1. Ca2 Cd1 I6 in No. 12, 2D form, 3 monolayers: HSE06+D3 E$_{vac}$ − E$_{CBM}$ 3.61 eV
2. Fe2 Ir3 Zn1 (110) surface in No. 123, 7.6 Å thick: r2SCAN (remark: doubtful: it includes the strain energy of another functional's geometry) γ$_{surf}$ 2.36 J/m²